Simulation summary

amorphous SiO2 with 4.1 OH per nm², H2O adsorbed on a full inhibitor layer of 1,2,4-triazole (bound by triazole + OH* → C2H2N3* + H2O; 3.4 per nm²), 1.45 nm² cell by transition-state theory on r2SCAN+rVV10 (remark: this method missed its lab check on layers' densities and losses; one patch of a glass that a learned potential made; the slab has a lower form) => Arrhenius Ea for molecular desorption at 250 °C 0.60 eV, log10(A_des / s⁻¹) for molecular desorption at 250 °C 17.1, log10(k_des/s⁻¹) for molecular desorption at 150 °C 10.0, log10(k_des/s⁻¹) for molecular desorption at 250 °C 11.4, log10(k_des/s⁻¹) for molecular desorption at 350 °C 12.3, log10(k_des/s⁻¹) for molecular desorption at 450 °C 12.9
amorphous Si3N4 with 4.3 NH2 and 4.3 NH per 100 Å² of surface, imidazole adsorbed, slab cell with a surface area of 1.16 nm² by transition-state theory on optB88-vdW//r2SCAN+rVV10 (remark: not checked against measurements; one patch of a glass that a learned potential made; the slab has a lower form) => Arrhenius Ea for molecular desorption at 250 °C 0.88 eV, log10(k_des/s⁻¹) for molecular desorption at 150 °C 6.6, log10(k_des/s⁻¹) for molecular desorption at 250 °C 8.7, log10(k_des/s⁻¹) for molecular desorption at 350 °C 10.0, log10(k_des/s⁻¹) for molecular desorption at 450 °C 11.0